First-principles data

- Hf3Co2Cu in P4/mmm, Fe substituting for Cu, 1 in 4: r2SCAN+rVV10 electronic density of states near the Fermi level (within about 0.4 eV) 0.556 states/eV per atom, spin polarization near EF 25.11 %, net μ_spin per cell 6.875 μ_B, maximum site-projected spin moment 1.528 μ_B
- CaIrB in C2/m, (100) surface, 10.5 Å film: r2SCAN+SOC electronic density of states near the Fermi level (within about 0.2 eV) 0.335 states/eV per atom
- BaPt3(10-10) surface in R-3m, 6.6 Å film: HSE electronic density of states near the Fermi level (within about 0.2 eV) 0.382 states/eV per atom
- MgBeSi2As4 in I-4: HSE03 mean atomic volume 21.1 Å^3/atom
- Sr8ZnAg in Cmmm: LDA (remark: doubtful: it includes the strain energy of another functional's geometry) ΔE_mix vs. I4/mmm Sr4Zn and I4/mmm Sr4Ag 4.835 meV atom⁻¹
- HgZn2S2Se in P3m1, neutral zinc vacancy (site 1 of 4), 36-atom cell: r²SCAN average outward relaxation of the first-neighbor shell around the defect -0.072 Å, maximum host-atom displacement 0.425 Å
- Ta4Al2CN(11-20) surface in P-3m1, 6.0 Å film: LDA electronic density of states near the Fermi level (within about 0.2 eV) 0.649 states/eV per atom
- Zr2Pd3NiAl2(11-20) surface in P3m1, 4.2 Å film: EAM (force field) surface energy 1.28 J m⁻²
- TaV5C4 in C2/m, (100) surface, 18.4 Å film: r²SCAN vacuum work function 4.39 eV
- Cd6SSe2Te3 in P-4m2, neutral cadmium vacancy (site 1 of 3), 24-atom cell, from the pure elements: TM (remark: doubtful: it includes the strain energy of another functional's geometry) ΔEf 2.12 eV
- TiWPt2Si4 in P4/mmm, substitutional vanadium on the titanium site, 1 in 4: HSE (remark: doubtful) substitution energy E_sub 0.36 eV
- PtPd5As in P4/mmm, neutral palladium vacancy (11-fold site), 28-atom cell, from the pure elements: GGA-PBEsol ΔEf 1.22 eV
- CaLa2CrO6 in R-3: LDA electronic density of states near the Fermi level (within about 0.4 eV) 0.370 states/eV per atom, spin polarization near EF 100 %, maximum site-projected spin moment 2.006 μ_B
- Nb3FeNi in Fmmm: GAM (remark: doubtful: it includes the strain energy of another functional's geometry) formation energy 0.26 eV/atom
- Pb2CdSe2Te(010) surface in Immm, 12.1 Å film: HSE (remark: doubtful: this k-mesh is coarse for a metal) valence band maximum below the vacuum level 4.59 eV
- HfVCo2Si2 in Pmn21: TPSS electronic density of states near the Fermi level (within about 0.4 eV) 0.774 states/eV per atom
- Zr3CoSi3 in C2/m, neutral zirconium vacancy (8-fold site), 42-atom cell: r²SCAN average outward relaxation of the first-neighbor shell around the defect -0.037 Å, maximum host-atom displacement 0.185 Å
- MnNi2, film, in (001) orientation,, about 11 Å thick ({100} on the underlying cubic axes), with Fe for the outermost Mn: BEEF-vdW electronic density of states near the Fermi level (within about 0.2 eV) 0.769 states/eV per atom, spin polarization near EF -29.23 %, maximum site-projected spin moment 3.294 μ_B
- MgTi2FeIr2Ga2 in P-4m2, neutral titanium-on-iridium antisite defect (8-fold site), 32-atom cell, from the pure elements: MACE-MPA-0 (machine-learned potential) ΔEf 2.08 eV
- NbS2, substitutional phosphorus on the sulfur site in a sheet, 1 in 24: GFN1-xTB (tight binding) electronic density of states near the Fermi level (within about 0.4 eV) 0.760 states/eV per atom
- Ga2Al2NP3(11-20) surface in P3m1, 5.5 Å film: HSE12 (remark: doubtful: it includes the strain energy of another functional's geometry) surface energy 0.69 J m⁻²
- Ca5Si2Bi in Fmmm: HISS electronic density of states near the Fermi level (within about 0.4 eV) 0.234 states/eV per atom
- ScZr3Sn2 in P-4m2, neutral Zr vacancy (8-fold site), 24-atom cell: HSE electronic density of states near the Fermi level (within about 0.4 eV) 0.633 states/eV per atom
- TiAu2Ga in P4/mmm: r²SCAN magnetization M 0.26 μ_B/atom